Computed values

single Cu atom on freestanding pristine monolayer 1T-TiS₂, where it lands, in a periodic sheet of 48 atoms | r2SCAN+rVV10 | work function on the side with the atom: 5.51 eV
amorphous In-Ga-Zn-O (In:Ga:Zn = 1:3:6), O atom (bonded to 2 Ga and 1 Zn; 3.51 Å from the defect) at an O vacancy holding one H (charge +1; as H on metal; the missing O was bonded to 1 In, 1 Ga and 1 Zn; nearest metals Ga at 2.0 Å, Zn at 2.3 Å, In at 2.7 Å, Zn at 3.3 Å and Zn at 3.5 Å) | r2SCAN (remark: not checked against measurements; a learned potential made the glass; includes a lasting rearrangement of the glass; without the cell's charged background, about 0.2 eV higher per unit of positive charge; with the core hole its sign may differ) | ΔE_B(O 1s, initial state) with respect to the pristine-film O average: -0.27 eV | ΔE_B(O 1s, initial state) with respect to the same site in the defect-free cell: -0.03 eV
amorphous In-Ga-Zn-O (In:Ga:Zn = 3:1:1), Zn atom (bonded to 5 O; 2.55 Å from the defect) at interstitial H (charge +1; as a hydroxyl; nearest metals Zn at 2.5 Å, In at 2.7 Å, Zn at 2.7 Å, In at 2.8 Å and Zn at 2.8 Å) | r2SCAN (remark: such values missed their lab check; a learned potential made the glass) | QCC C_Q for Zn-67: -11.3 MHz | asymmetry parameter of the nuclear quadrupole interaction: 0.81
gas-phase reaction (CH3)2NNH2 → CH3NCH2 + NH3 | transition-state theory on ωB97M-V//PBE0-D3(BJ) with Lindemann falloff (remark: this method missed its lab check on main-group rates) | log10 k(T, p) in s⁻¹ for T = 300 °C, p = 100 Pa, bath gas N₂: -13.6
4H-SiC, N incorporated on the C sublattice paired with O in an interstitial position (N_C–Oᵢ), in its lowest form at each charge | DD-r2SCAN (remark: not checked against measurements) | relaxation volume for q = +1, E_F at the VBM: 6.8 Å^3 | relaxation volume for q = +1, E_F at the CBM: 7.3 Å^3 | dΔE_f/dε for (001) in-plane biaxial strain (positive in tension), q = +1, ε_F = 0 at the VBM: -328 meV/% | strain sensitivity of the defect formation energy under [100] uniaxial tensile stress, signed minimum over orientations (q = +1, Fermi level at VBM): -204 meV/% | maximum strain derivative of the defect formation energy over orientations, uniaxial tension along [100], charge state +1, Fermi level at the VBM: 16 meV/%
vacant O site in amorphous In–Ga–Zn oxide (In:Ga:Zn = 5:1:3), Fermi level at the conduction band minimum, against ½O2 | r2SCAN (remark: a learned potential made the glass; not checked against measurements; some of its traps are shallow in r2SCAN, and may ionise in a larger cell) | standard deviation of the site-dependent formation energy for the charge state q = 0: 0.36 eV
isolated neutral Ar–Rb atom pair, lowest electronic state found, spin-unrestricted | scalar-relativistic r2SCAN | expectation value of S² at a separation of 3 Å: 0.75 | expectation value of S² at a separation of 3.25 Å: 0.75 | expectation value of S² at a separation of 3.5 Å: 0.75
amorphous SiO₂ with a surface OH density of 4.1 nm⁻², etch step (*O)SiF3 + CH2F2(g) → *OCH2F + SiF4(g) (CH2F2 breaking the last Si-O back bond; once the site has reacted with 2 HF), at the Si that starts bonded to F at 1.56, F at 1.57, F at 1.57 and O at 1.60 Å, whose 1.60 Å bond breaks, 1.45 nm² cell | HSE06-D3(BJ)//r2SCAN+rVV10 with a CCSD(T) cluster correction (remark: r2SCAN+rVV10 missed its lab check on barriers; one patch of a glass that a learned potential made; one site of one small amorphous model; the surface is metastable, as it has a lower form) | activation energy E_a with respect to the adsorbed reactant state: 2.27 eV | transition-state energy minus the sum of the isolated reactant energies: 1.98 eV | activation energy of the reverse reaction starting from the adsorbed products: 2.20 eV | overall energy barrier (largest increase from any state to a subsequent one, including desorption): 2.27 eV
bare m-HfO₂(1̄11) surface, one impact of a neutral 15 eV Ar atom, incident along the normal, aimed at a point 0.1 Å from the highest Hf atom, on a line that passes 1.69 Å from O at the top and 0.10 Å from Hf 0.9 Å below the top, slab at 0 K | r2SCAN molecular dynamics (remark: one trajectory, not a mean) | end-of-run kinetic energy of the non-escaping atoms at t = 154 fs: 2.58 eV | final potential energy gain after 154 fs: 5.18 eV | energy dissipated by the damping representing the surrounding solid by the end of the 154 fs run: 0.19 eV
reaction NH* → H* + N* on Sc/Si-terminated ScSi(010) (axes c < a < b) | optB88-vdW//rev-vdW-DF2 (remark: not checked against measurements; the program warned about an electronic state) | reaction energy at infinite separation of the adsorbed species: -0.02 eV
diamond cubic Si in Fd3̄m, F in an interstitial position paired with O in an interstitial position (Fᵢ–Oᵢ), charge -1, Cs symmetry, atom: the defect's O, with 2 Si as neighbours | r2SCAN | largest principal self-force constant with all other atoms frozen: 45.2 eV/Å² | second-largest eigenvalue of the single-atom Hessian (all other atoms frozen): 13.6 eV/Å² | smallest eigenvalue of the on-site force-constant matrix with all other atoms held fixed: 1.84 eV/Å²
the gas-phase ion-pair formation e⁻ + SH(OMe) → S(OMe)⁺ + H⁻ + e⁻ | ωB97M-V//ωB97X-D3(BJ) (remark: not checked against measurements) | thermochemical threshold at 0 K: 11.39 eV
interstitial O in amorphous InGaZnO4 (cooled at 270 K/ps), at a site where it rests at charge 0 as a peroxide ion, with O bonded to Ga at 1.90 Å, Ga at 2.04 Å, and O bonded to In at 2.31 Å, Zn at 2.31 Å, In at 2.63 Å, Fermi level at the conduction band minimum, against ½O2 | HISS (remark: a learned potential made the glass; not checked against measurements, and a related check on crystals missed; one site in one model) | defect formation energy E^f[X^q] for q = 0: 0.85 eV | defect formation energy E^f[X^q] for q = -2: -1.85 eV
amorphous Al₂O₃ with 7.2 OH/nm², reaction O-H* + AsH3 → O-AsH2* + H2, 1.11 nm² cell | r2SCAN+rVV10 (remark: this method missed its lab check on barriers; a lower path may exist; one patch of a glass that a learned potential made; the slab has a lower form) | reaction barrier from the adsorbed state: 1.98 eV | transition-state level, with the zero of energy at the separated reactants: 1.57 eV
unsupported 5-cation-layer ZrO₂ (001) slab cleaved from the centrosymmetric orthorhombic Pbcn phase, indexed on a 5.0 × 5.6 × 5.2 Å cell, bare | r2SCAN+rVV10 (remark: not checked against measurements; the Pbcn crystal isn't quite a minimum) | longitudinal surface stress along the 5.03 Å edge of the surface cell (negative if compressive): -0.08 N/m | surface stress f_⊥ (perpendicular to the 5.03 Å cell edge, positive for tension): 3.65 N/m | absolute in-plane shear surface stress parallel to the 5.03 Å cell edge: 0.01 N/m
amorphous WO3 with 4.1 OH per nm² (a model of tungsten's native oxide), reaction hexyne → C6H9* + H* (by C-H scission; hexyne = 3-hexyne), 1.46 nm² cell, gas at 10 Pa | transition-state theory on r2SCAN+rVV10 (remark: this method missed its lab check on sticking probabilities; a by-product's leaving isn't counted; a lower path may exist; a spin crossing wasn't calculated; its electronic state is in doubt; one patch of a glass that a learned potential made; the product can fall back, so it assumes a further step that takes 1 s; with estimated vibrations) | base-10 logarithm of the per-site net rate in s⁻¹ at 150 °C, assuming no competing reactions: -22.6 | base-10 logarithm of the per-site net rate in s⁻¹ at 250 °C, assuming no competing reactions: -21.0 | base-10 logarithm of the per-site net rate in s⁻¹ at 350 °C, assuming no competing reactions: -20.0 | base-10 logarithm of the per-site net rate in s⁻¹ at 450 °C, assuming no competing reactions: -19.3